formula & space group & case & functional & remark & DOS within ~0.2 eV of EF [states/eV per atom] \\
\hline
hexagonal hafnium(III) chloride & P63/mcm & at 0.5 GPa & r²SCAN+D3(BJ) & doubtful & 0.296 \\